First-principles data

HSE06 with spin-orbit coupling where it matters, at 300 K gives PbZrO3 in Amm2 a density-of-states mass of the holes in HSE06 of 0.67 mₑ. r2SCAN+rVV10 gives ordered PbSe$_{0.25}$S$_{0.75}$ in R-3m, #166 a calculated band gap of 0.57 eV. hybrid DFT (HSE06) predicts that CsTlTe$_{5}$ in Cmcm, #63 has a calculated least direct gap of 0.70 eV. HSE06, of the electrons alone, at long wavelengths gives Na$_{2}$Ca$_{3}$I$_{8}$ in R-3m, #166 a birefringence of 0.028 and a refractive index of 1.760. r2SCAN+rVV10 predicts that a (0001)-oriented Th$_{5}$CoSb$_{3}$ surface in P6$_{3}$/mcm, #193 has a work function of 3.32 eV. DFT (r2SCAN) predicts that luzonite Ga$_{0.75}$Al$_{0.25}$As has a shear modulus of 47 GPa and a Young's modulus of 116 GPa. phonons at Γ and the response to a field (r2SCAN+rVV10) gives Sr$_{3}$SbBr$_{3}$ in Pm-3m, #221 a static permittivity, as AMSET was given it of 9.2 and a polar phonon's effective energy of 19 meV. r2SCAN+rVV10 gives ordered ZnTe$_{0.8}$Se$_{0.2}$ in I-4, #82 a bulk modulus of 55 GPa.